Compound & Symmetry & Method & Remark & Pugh's ratio B/G & Longitudinal sound velocity v$_L$ [km s⁻¹] & Transverse elastic wave velocity v$_t$ [km s⁻¹] & Mean acoustic wave velocity [km s⁻¹] & Debye temperature T$_D$ [K] & Minimum lattice thermal conductivity [W/(m K)] \\
\hline
Cs3GeTe3 & C2/c & r²SCAN+rVV10 & - & 1.56 & 2.30 & 1.35 & 1.50 & 127 & 0.22 \\
NbHfB$_3$ & Cmcm, #63 & r2SCAN & metallic, and in good metals electrons carry most of the heat & 1.15 & 7.72 & 4.90 & 5.39 & 733 & 2.0 \\
CoYGe$_3$ & Cmmm, #65 & r2SCAN & metallic, and in good metals electrons carry most of the heat & 1.76 & 5.33 & 3.03 & 3.37 & 384 & 0.93 \\
Al$_5$CoMn & P4/mmm, #123 & r2SCAN & metallic, and in good metals electrons carry most of the heat & 1.52 & 7.14 & 4.23 & 4.68 & 569 & 1.4 \\